SnC$_{2}$N$_{2}$O$_{2}$ (space group #2) by HLE16 → electron effective mass m* 4.46 mₑ
FeCuBr$_{2}$I$_{2}$ (space group #1), -2% isotropic strain within the (010) plane by r²SCAN+rVV10 → electron effective mass m* 4.23 mₑ